DFT results

We ran DFT-r2SCAN on BaBi2Ta2O9 in I4/mmm and found that its electron mass m* in the basal (ab) plane is 0.33 m₀ and its electron effective mass along c is 14 m₀. We ran DFT-r2SCAN on LiSr2InB4O10 in P21/c and found that its electron effective mass at 9° from the normal to the bc plane is 0.53 m₀, its conduction-band effective mass along b is 0.54 m₀ and its electron m* at 9° relative to the c axis is 0.70 m₀.